Computed values

V4Mo3Pt (space group P4/mmm) / r2SCAN meta-GGA / ε_1 at 633 nm: -7.1 / dielectric loss factor ε″ at 633 nm wavelength: 31
Au8Zn5Ga (space group I-4) / r2SCAN meta-GGA / ε_1 at 633 nm: -26 / dielectric loss factor ε″ at 633 nm wavelength: 11
Ga4Ru2La3 (space group C2/m) / r2SCAN meta-GGA / ε_1 at 633 nm: 0.46 / dielectric loss factor ε″ at 633 nm wavelength: 19
Al3AuLa (space group I4mm) / r2SCAN meta-GGA / ε_1 at 633 nm: -3.8 / dielectric loss factor ε″ at 633 nm wavelength: 25
Tl2YBa (space group P4/mmm) / r2SCAN meta-GGA / ε_1 at 633 nm: -8.0 / dielectric loss factor ε″ at 633 nm wavelength: 21
Rh6Hf5Mg (space group Immm) / r2SCAN meta-GGA / ε_1 at 633 nm: -1.4 / dielectric loss factor ε″ at 633 nm wavelength: 11
ZnFrSbTe3 (space group Cmcm) / r2SCAN+rVV10 / ε_1 at 633 nm: 12 / dielectric loss factor ε″ at 633 nm wavelength: 4.4
NiTaTe2 (space group Pmna) / r2SCAN+rVV10 / ε_1 at 633 nm: 9.3 / dielectric loss factor ε″ at 633 nm wavelength: 13